Calculated properties

## clean InAs(110) slab, surface As atom (bonded to 3 In, and to Mo of the adsorbate; 0.4 Å below the adsorbate-free surface's top heavy atom) beside the adsorbed product of the step MoO2Cl2 → MoO2Cl* + Cl*, 0.64 nm⁻² coverage
PBEsol ΔSCF on r²SCAN+rVV10 geometries results
remark: its lab check passed, but had no case like this; its calibration, in a metal, may not carry over; the product may have lower forms
EB(As 3d5/2) (adsorbate-free surface E_vac = 0, calibrated to one experimental line): 45.93 eV